First-principles data

## ZrSSe (space group No. 5)
PET-OMAD-S (machine-learned potential) results
E_f: -1.5 eV/atom

## ordered Ge0.25Si0.75O2 (space group No. 149)
PBE results
remark: doubtful
orientationally averaged effective hole mass (harmonic average): 2.116 m_0

## TlGaBi2 (space group No. 123), at 3 GPa
WC results
remark: doubtful
density of states within about 0.2 eV of the Fermi energy: 0.434 states/eV per atom

## ordered InSe0.75S0.25 (space group No. 156)
r2SCAN+D4 results
orientationally averaged effective hole mass (harmonic average): 0.265 m_0

## Ti3SiO8 (space group No. 12)
PBE results
remark: doubtful
conduction-band effective mass: 0.93 m_0

## Mo2P3F3 (space group Cmmm), at 3 GPa
PBE results
density of states within about 0.2 eV of the Fermi energy: 0.388 states/eV per atom

## ZrHf2SiO8 (space group No. 3)
MS2 results
conduction-band effective mass: 1.40 m_0

## SiGe (space group Cm)
Tersoff (force field) results
atomic volume: 21 Å³ per atom

## YScGa2O6 (space group No. 14), -2% biaxial strain in the (001) plane
SevenNet-0 (machine-learned potential) results
E(ε) − E(0): 7.116 meV/atom
average in-plane stress (tensile positive): -4.609 GPa

## GdHgPb (space group No. 194)
PET-OMat-S (machine-learned potential) results
E_f: -0.3 eV/atom

## LuIn2Al (space group No. 123), on the lattice of LuIn2Ga
PBEsol results
mean nearest-neighbour distance: 3.090 angstrom
mean distance d_avg of the 12 nearest atoms from the Al site: 3.118 angstrom

## spinel zinc rhodium oxide
r2SCAN results
calculated lowest direct band-gap energy E_dir: 1.362 eV
observed: band gap 2.1 eV (normal spinel, approximate; ligand-field gap)

## MgZn5O6 (space group No. 156), -1% uniaxial strain along [1-100]
r2SCAN results
E(ε) − E(0): 0.439 meV/atom
uniaxial stress (tension positive): -1.210 GPa

## rocksalt yttrium bismuthide
CHGNet 0.3.0 (machine-learned potential) results
atomic volume: 32 Å³ per atom

## LaLuO3 (space group C2/m), -0.75% uniaxial strain along [010]
PBE results
d_max from Lu to its first coordination shell: 2.252 angstrom
mean transverse normal strain: 0.264 %

## TiVCSi (space group No. 160)
AM05 results
remark: doubtful: it includes the strain energy of another functional's geometry
E_f: -0.6 eV/atom

## MgCdS2 (space group R-3m), +1.5% biaxial strain in the (0001) plane, other dimensions held
PBE results
mean nearest-neighbour distance: 2.690 angstrom
min. Cd–1NN distance: 2.760 angstrom
d_max from Cd to its first coordination shell: 2.760 angstrom

## Fe3C (space group Pnma), +1.5% biaxial strain in the (100) plane
WC results
density of states within about 0.4 eV of the Fermi energy: 0.965 states/eV per atom
near-EF spin polarization: -3.39 %
maximum site-projected spin moment: 1.825 Bohr magnetons

## Mo2SeTe3, sheet, -0.5% uniaxial strain along a shortest lattice vector
PBE results
E(ε) − E(0): 0.287 meV/atom
uniaxial stress (tension positive): -0.433 N/m

## Cs3FeF6 (space group Fm-3m)
HSE06 results
calculated energy band gap: 5.2 eV

## MoSeTe, 2D sheet
PBEsol results
CBM depth below vacuum: 3.8 eV

## CdBe3F8 (space group No. 12)
GLLB-SC results
remark: doubtful
orientationally averaged effective hole mass (harmonic average): 3.703 m_0

## CaCH2S3Cl (space group No. 12)
PBEsol results
calculated energy band gap: 0.4 eV

## Zn7SSe6 (space group No. 44)
PBEsol results
atomic volume: 22 Å³ per atom